Calculated properties

Task: estimate the scalar-relativistic CCSD(T) result for an isolated Rh⁰–Os⁰ atom pair (lowest electronic state found, spin-unrestricted) (remark: unlike r2SCAN's).
Answer: N↑ − N↓ at 1.8 Å separation 1